Computed values

monoclinic hafnium dioxide, Cu_{i}–Si_{Hf}, charge +2, spin 1/2, about C1 symmetry, nucleus: O with 1 Cu at 1.95 Å and 3 Hf at 2.13 to 2.27 Å, 1.95 Å from the atom with the most spin by r2SCAN on HSE06 geometries → CQ(¹⁷O) -3.50 MHz, spin-up minus spin-down electron count in the atom's Voronoi cell 0.093 electrons
HZO (space group No. 7), point defect Mn_{Hf}, polar orthorhombic phase, Hf and Zr in alternate (001) planes, charge -2, spin 5/2, about C1 symmetry, nucleus: O with 2 Zr at 1.97 to 2.07 Å and 1 Mn at 2.21 Å, 2.21 Å from the atom with the most spin, mean of 2 alike by PBEsol on HSE06 geometries (remark: the sign means little, as η is near 1) → CQ(¹⁷O) 1.04 MHz